RPBE//r2SCAN+rVV10 gives the reaction Cl* + H* → HCl(g) (recombinative desorption) at the two atoms of one dimer (Ge-Cl and Sn-H) on otherwise Cl-passivated Ge(001)-2×1 surface (2.56 nm² simulation cell) (remark: not checked against measurements) a ΔE to the non-interacting products (reaction energy) of 0.72 eV, a ΔEr to the adsorbed product state, prior to desorption of 0.51 eV and an E_des (product) of 0.21 eV.

r2SCAN+rVV10 gives the band of the bend of OH bonded to two Al (the 2nd highest in wavenumber of 3 such; 2 modes per cell) at the reacting site before the step O-H* + SiPh(OMe)3 → O-SiPh(OMe)2* + MeOH on hydroxylated α-Al2O3(0001), with 15.3 bridging OH per nm² (1.4 nm² cell) (remark: such values missed their lab check in r2SCAN+rVV10; less sure, as it couples to atoms that were held) a lowest harmonic normal-mode frequency within the band of 806 1/cm and a harmonic wavenumber of the highest mode in the band of 818 1/cm.